{"compound": "Ru(0001)-(2×2) with 0.25 ML of O in hcp sites", "system": "surface O atom (bonded to 3 Ru, and to Mo of the adsorbate; 0.2 Å above the adsorbate-free surface's top heavy atom) beside reacted Mo(C6H6)2 (split into C6H6Mo (on O and Ru) and C6H6 (with no bond to the surface)), coverage = 0.99/nm2", "method": "r2SCAN+rVV10", "remark": "other products may be lower", "min. O-Ru bond distance [Å]": 2.06, "longest O–Ru bond [Å]": 2.15, "surface–adsorbate O–Mo bond length [Å]": 2.08}